DFT results

tungsten molybdenum germanide WMo9Ge6 (C2), point defect Nb_Mo (6-fold site), site fraction 1/18
functional: WC
remark: doubtful: it includes the strain energy of another functional's geometry
energy of substitution: -0.40 eV

ZrI2Cl (Amm2)
functional: PET-OMat-S+D3(BJ) (machine-learned potential)
E_form: -1.52 eV/atom

SnSi5C6 (Pmm2), neutral point defect Si_C (site 1 of 4), 48-atom supercell, referenced to the pure elements
functional: SevenNet-l3i5 (machine-learned potential)
formation energy: 2.12 eV

magnesium zinc aluminum oxide MgZnAl4O8 (R3m), neutral point defect Vac_Zn, 56-atom supercell, referenced to the pure elements
functional: PET-OMat-S (machine-learned potential)
formation energy: 4.59 eV

HgGeSe (Pmn21), (100) slab, film thickness 7.8 Å
functional: GGA-PBEsol
surface energy: 0.27 J m-2

Pd2OCl2 (palladium(II) oxychloride) (I41/amd), point defect N_O, 25% N doping
functional: r²SCAN
lattice constant a: 6.406 angstrom
lattice parameter c: 9.711 angstrom
avg. dopant–NN distance (4 neighbors): 1.927 angstrom
change in average atomic volume: -0.495 %

Hf3Ta3NbC7 (P1), neutral Ta vacancy (site 3 of 3), 28-atom cell
functional: r²SCAN+D3(BJ)
D(E) averaged from about 0.4 eV below to about 0.4 eV above E_F: 0.206 states/eV per atom

tin germanide Sn3Ge5 (Cm), point defect Sb_Sn (site 3 of 3), site fraction 1/12
functional: DFT-LDA
D(E) averaged from about 0.4 eV below to about 0.4 eV above E_F: 0.164 states/eV per atom

Hf5ZrCo4 intermetallic (P4/mmm), point defect Mn_Co (14-fold site), site fraction 1/16
functional: GGA-PBEsol
remark: doubtful
total spin magnetic moment of the cell: 4.792 Bohr magnetons

V4GeSiN2 (P-6m2), (11-20) surface, 5.9 Å film
functional: HSE
D(E) averaged from about 0.2 eV below to about 0.2 eV above E_F: 0.528 states/eV per atom

Ga4SbAs3 (Amm2)
functional: r²SCAN
volumetric mass density: 5.075 g/cm^3
mean distance to the closest neighbouring atom: 2.476 angstrom
lattice constant a: 4.097 angstrom
lattice parameter b: 9.877 angstrom
lattice parameter c: 10.11 angstrom
mean separation ⟨d⟩ between arsenic and its 4 closest neighbors: 2.483 angstrom

Ga6PAs5 (R3), neutral point defect P_As (site 1 of 3), 24-atom supercell, referenced to the pure elements
functional: r²SCAN+SOC
remark: doubtful: it includes the strain energy of another functional's geometry
formation energy: -0.08 eV

LaFeSn3 intermetallic (I4mm)
functional: r²SCAN
D(E) averaged from about 0.4 eV below to about 0.4 eV above E_F: 0.570 states/eV per atom

zirconium tantalum carbide Zr5Ta3C4 (Cm)
functional: r²SCAN+SOC
remark: doubtful: the cell and its end members may not have kept one structure
energy of mixing ΔE_mix (reference states: Ta2C and Zr2C, both in space group P-3m1): 57.60 meV/atom

lanthanum iron carbide LaFe2C2 (Fddd), (010) slab, film thickness 8.5 Å
functional: r²SCAN
mean distance to the closest neighbouring atom: 2.032 angstrom
height difference between the highest and lowest nuclei in the film: 7.184 angstrom
shortest interatomic distance: 1.840 angstrom

CaSb2O4 (C2/m), 2D form, 1-layer
functional: r²SCAN+D3(BJ)
hole effective mass (harmonic mean over directions): 0.913 m₀